First-principles data

## free-standing (110) slab of tetragonal (P42/nmc) Hf₀.₅Zr₀.₅O₂ with 6 cation layers, hkl for a 3.6 × 3.6 × 5.2 Å cell, Hf/Zr planes alternating, 2 × (O → 2 F) per face per 26 Å²
HSE06 on r²SCAN+rVV10 geometries results
remark: not checked against measurements; it may have no barrier to the lower form; only metastable; the k-mesh can miss a band edge
mean ionization potential (IP) of the top and bottom surfaces: 8.83 eV
electron affinity referenced to the mean vacuum level of the two surfaces: 2.92 eV
theoretical energy band gap (counting any surface states): 5.91 eV

## α-quartz SiO₂, fluorine–carbon defect pair (Fᵢ–C_O), q = 0, S = 1/2, approximately C1 symmetry
DD-PBE0 on HSE06 geometries results
total spin-up minus spin-down population of the C atoms: 0.79 electrons
total spin-up minus spin-down population of the F atoms: 0.09 electrons
total spin-up minus spin-down population of the O atoms: 0.08 electrons
total spin-up minus spin-down population of the Si atoms: 0.04 electrons